First-principles data

Within r2SCAN molecular dynamics, the recoil ejection of Ru from the surface of Ru(0001), with a quarter layer of O in hcp hollows (2×2) (surface-normal outward recoil, E<sub>r</sub> = 9.66 eV, Ru with 10 Ru-Ru / 1 Ru-O bonds to the surface, 1.14 Å below the topmost atom, lateral cell 1.01 nm², 0 K, one trajectory) is found to have a sphere-integrated magnetic moment on the Ru after 127.47 fs of 3.14 μ_B and a sphere-integrated magnetic moment on the Ru after 163.47 fs of 3.32 μ_B.